Computed values

A substitutional Mo atom (Mo_Ge) in diamond-cubic Ge (total magnetic moment 2 μB for q = 0 and 1 μB for q = -1) was studied in HSE06 + one-dimensional multiphonon theory (remark: the spin is unsure; other routes probably dominate; such values missed their lab check badly, and real capture can be far faster), where its electron trapping cross-section at room temperature, direct multiphonon mechanism, trap charge 0 before capture equals 2.6e-19 cm², its electron trapping cross-section at 150 K, direct multiphonon mechanism, trap charge 0 before capture equals 4.6e-19 cm², its electron trapping cross-section at 450 K, direct multiphonon mechanism, trap charge 0 before capture equals 1.8e-19 cm², its direct multiphonon rate coefficient for electron capture at room temperature into the defect with initial charge q = 0 equals 6.5e-12 cm³/s and its Eσ for electron capture near 300 K, initial charge state q = 0 equals -0.02 eV.
the gas-phase reaction Ga(NMe2)2(OiPr) → Ga(NMe2)(OiPr) + NMe2 was studied in r2SCAN-D4//PBE0-D3(BJ) (remark: not checked against measurements), where its bond strength as the dissociation enthalpy at T = 298 K equals 268.5 kJ/mol.
the gas-phase dissociative electron attachment e⁻ + SI → S⁻ + I was studied in CCSD(T)//ωB97X-D3(BJ) (remark: not checked against measurements), where its 0 K thermochemical limit for the reaction equals 0.07 eV.
Within r2SCAN+rVV10//rev-vdW-DF2, the reaction MoO* → Mo* + O* on Mo/N-terminated β-Mo2N(001) (remark: the same calculation in rev-vdW-DF2 missed its lab check; the saddle has no imaginary mode on a rigid slab) is found to have an activation barrier relative to the adsorbed reactant of 1.14 eV.
Within r2SCAN ΔSCF on r2SCAN+rVV10 geometries, a Cl atom (in AlCl2; bonded to Al, and to Zr of the surface) of reacted AlCl3 (split into AlCl2 (on O and Zr) and Cl (on Zr)) on bare (-111) surface of monoclinic ZrO2 (coverage 0.75 × 10¹⁴ cm⁻²) (remark: its lab check passed, but had no case like this; other products may be lower) is found to have a Cl 2p3/2 core ionization energy (relative to the vacuum level of the surface with no adsorbate, calibrated using one experimental peak) of 204.30 eV.
An O atom (bonded to 1 Al at 1.81 Å and 4 Hf at 2.06 to 2.71 Å; 2.3 Å from the defect's centre; 0.5 Å into the amorphous HfO2 from the interface) at an O vacancy (charge -1; spin moment 1 μB; 1.7 Å into the amorphous HfO2 from the interface) in a stack of amorphous HfO2 on amorphous Al2O3 was studied in r2SCAN ΔSCF on HSE06 geometries (remark: atoms' shifts narrowly missed their lab check; one small model of the interface; the mean of any spin-split line; includes a wider rearrangement of the stack), where its oxygen 1s binding energy minus its average over the interior of the amorphous HfO2 lacking the defect equals 0.36 eV.
A surface O atom (bonded to H and Si, and to Ga of the adsorbate; donating an H bond to O; 0.1 Å below the adsorbate-free surface's top heavy atom) beside the adsorbed product of the step O-GaEt2* + H2O → O-GaEt(OH)* + C2H6 (earlier: GaEt3 binds at O-H and loses Et as C2H6) on α-cristobalite SiO2(101) with 4.9 single silanols per nm² (coverage 0.61 per nm²) was studied in PBEsol ΔSCF on r2SCAN+rVV10 geometries (remark: its lab check passed, but had no case like this; the product may have lower forms), where its O 1s core ionization energy (relative to the vacuum level of the surface with no adsorbate, calibrated using one experimental peak) equals 539.38 eV and its O 1s relative binding energy (substrate line set to zero) equals 1.43 eV.
gaseous WF5(OiPr)⁻ (doublet, anion of: pentafluoro(isopropoxo)tungsten) was studied in ωB97X-D3(BJ), where its Hirshfeld partial charge on tungsten equals 0.68 e, its minimum Hirshfeld atomic charge q(F) equals -0.30 e, its maximum Hirshfeld partial charge among the F atoms equals -0.26 e, its total Hirshfeld charge of the OCH(CH₃)₂ fragment equals -0.21 e, its Hirshfeld spin density on W equals 0.79 and its least positive Hirshfeld spin population of any fluorine atom equals 0.00.
C at an interstitial site (C_i) in zinc blende SiGe (an ordered alloy, charge -1, spin 1/2, about Cs symmetry, nucleus: Ge with 4 Si at 2.37 to 2.40 Å, 3.72 Å from the atom with the most spin, mean of 2 alike) was studied in PBEsol on HSE06 geometries, where its Voronoi spin population of the atom equals 0.025 electrons.
gaseous Se(SMe)2⁺ (doublet, cation of: bis(methanethiolato)selenium) was studied in ωB97X-D3(BJ), where its zero-point vibrational energy equals 2.160 eV.
A Ga atom (bonded to 4 O; 3.94 Å from the defect) at interstitial H (charge -1; as H on metal; nearest metals Zn at 1.7 Å, Ga at 1.9 Å, In at 3.0 Å, In at 3.3 Å and Zn at 3.4 Å) in amorphous-phase InGaZnO4 was studied in r2SCAN (remark: such values missed their lab check; a learned potential made the glass; usually not the lowest form at this charge; the sign means little, as η is near 1), where its C_Q (e²qQ/h) of ⁷¹Ga equals -14.3 MHz and its asymmetry parameter η of the electric field gradient tensor equals 1.
planar-constrained hexagonal h-GaN with 16.7% of the cations replaced by Gd (stress-free, Ga40Gd8N48 SQS supercell, one configuration) was studied in HSE06 on r2SCAN+rVV10 geometries (remark: this method missed its lab check; 4f levels left out), where its calculated VBM–CBM gap (counting any defect levels) equals 2.27 eV.
Within collision-limit rate theory on ωB97M-V//ωB97X-D3(BJ), AlF3 + BH3 → AlHF2 + BH2F (gas-phase ligand exchange) (remark: not checked against measurements; no saddle was found, and the real rate may be far lower) is found to have an upper limit to log10 of the reaction efficiency k/k_coll at 100 °C (high-pressure limit) of -0.9, an upper limit to log10 of the reaction efficiency k/k_coll at 200 °C (high-pressure limit) of -0.6, an upper limit to log10 of the reaction efficiency k/k_coll at 300 °C (high-pressure limit) of -0.4 and an upper limit to log10 of the reaction efficiency k/k_coll at 400 °C (high-pressure limit) of -0.3.
the reaction CH3C(CH2)NC(CH3)NC(CH3)CH3* → CH3C(CH2)NC(CH3)NC(CH2)CH3* + H* on Ni-terminated δ-Ni2Si(100) (axes b < a < c) was studied in rev-vdW-DF2 (remark: this method missed its lab check), where its activation barrier relative to the adsorbed reactant equals 0.38 eV and its ETS − E(gas-phase reactant) equals -2.51 eV.
Si(OEt)4 adsorbed on β-Si3N4(0001) with 6.0 NH2 and 6.0 NH per nm² (0.67 intact molecules per nm²) was studied in rev-vdW-DF2//r2SCAN+rVV10 (remark: not checked against measurements), where its E_slab+ads − E_slab − E_ads,free equals -0.73 eV.
A Ni dopant on an In site (Ni_In) in bixbyite In2O3 [Ia-3] (q = -1, S = 1, 6-coordinate In site, mean In–O distance 2.18 Å, near-S6 symmetry) was studied in PBEsol on HSE06 geometries, where its total spin population on the In atoms equals -0.05 electrons, its total spin population on the Ni atoms equals 1.64 electrons and its total spin population on the O atoms equals 0.42 electrons.
Within rev-vdW-DF2, Ru in place of one Si atom 1.4 Å below the Si-terminated NiSi2(111) surface (remark: this method missed its lab check on pure metals) is found to have a substitution energy of Ru for Si relative to bulk Ru and bulk Si of 0.65 eV and an impurity segregation energy, E(this site) − E(same site type 4.6 Å deep) of 0.43 eV.
the reaction MoF5(g) + 5/2 CH3CH(CH3)OH(g) → Mo(s) + 5/2 CH3C(CH3)O(g) + 5 HF(g) was studied in optB88-vdW//rev-vdW-DF2 (remark: this method missed its lab check, putting depositions too far uphill), where its electronic energy change of the reaction, ΔE equals 2.76 eV, its reaction free energy at 200 °C with each gas at 1 bar equals -0.23 eV, its reaction free energy at 300 °C with each gas at 1 bar equals -0.79 eV and its reaction free energy at 400 °C with each gas at 1 bar equals -1.36 eV.
Within HSE06 on r2SCAN geometries, a Zn atom (bonded to 4 O at 1.95 to 2.06 Å) in a-InGaZnO (In:Ga:Zn = 2:1:1) (pristine structure from quench run 3) (remark: such values missed their lab check; a learned potential made the glass) is found to have a ⁶⁷Zn quadrupolar coupling constant C_Q of -20.3 MHz.
the gas-phase oxidative insertion of Rh(acac) into Si2H6 to give Rh(SiH3)2(acac) (acac: acetylacetonate) was studied in ωB97X-D3(BJ) (remark: a ground state's spin is unsure), where its net charge on the Rh atom in reactant 1 by Hirshfeld partitioning equals 0.36 e.
Within a mean-field microkinetic model on rev-vdW-DF2 (worse than guessing on published processes), three-step thermal ALD of TiAl on the aluminum-terminated (110) surface of γ-TiAl with Ti(N(CH3)2)4, Al(CH3)3 and H2 dosed in that order (doses: 10 Pa for 2 s then 100 Pa for 10 s then 100 Pa for 10 s, with 5 s purges) (remark: this model missed its lab check; the model has no sink for the precursor's carbon, so any that stays limits growth; saturation is unsure, as dense layers rebuild the surface; no growth of TiAl, with solid TiC favoured; that may be false, as this functional puts deposition too far uphill) is found to have a net per-cycle Al growth at 100 °C of 0.00 atoms/nm², a net per-cycle Ti growth at 100 °C of 0.00 atoms/nm², a net per-cycle Al growth at 200 °C of 0.00 atoms/nm² and a net per-cycle Ti growth at 200 °C of 0.00 atoms/nm².
Within transition-state theory on HSE06-D3(BJ)//r2SCAN+rVV10, the reaction NH2* + aniline → NHPh* + NH3 on amorphous Si2N2O (1.7 NH2/nm², 3.4 OH/nm², 3.4 NH/nm²) (1.18 nm² slab cell, gas phase at 10 Pa) (remark: r2SCAN+rVV10 missed its lab check on sticking probabilities; a lower path may exist; its edge-sharing tetrahedra may be unusually reactive; one patch of a glass that a learned potential made; the slab has a lower form) is found to have a log10 of the site-normalized net reaction rate in s⁻¹ at 150 °C, with competing channels neglected of -10.5, a log10 of the site-normalized net reaction rate in s⁻¹ at 250 °C, with competing channels neglected of -8.8, a log10 of the site-normalized net reaction rate in s⁻¹ at 350 °C, with competing channels neglected of -7.7 and a log10 of the site-normalized net reaction rate in s⁻¹ at 450 °C, with competing channels neglected of -6.8.
gaseous MoI5⁻ (anion of: molybdenum pentaiodide) was studied in ωB97M-V//ωB97X-D3(BJ), where its spin multiplicity of the ground state equals 3.
Within PBEsol ΔSCF on r2SCAN+rVV10 geometries, a surface W atom (bonded to H and 10 W, and to Si of the adsorbate; level with the adsorbate-free surface's top heavy atom) beside reacted SiHCl3 (split into Cl2HSi (on W) and Cl (on W)) on pristine tungsten (110) substrate (coverage 0.88 × 10¹⁴ cm⁻²) (remark: its lab check passed, but had no case like this; other products may be lower) is found to have a BE(W 4f7/2) relative to the Fermi edge with single-line experimental calibration of 31.02 eV and a W 4f7/2 relative binding energy (substrate line set to zero) of -0.37 eV.